DFT results

- Sn4Si4CGe7 (space group P1), Sb_Si (site 4 of 4), on 1 of 8 sublattice sites: PBEsol+D3(BJ) (remark: doubtful: it includes the strain energy of another functional's geometry) substitutional energy 0.8 eV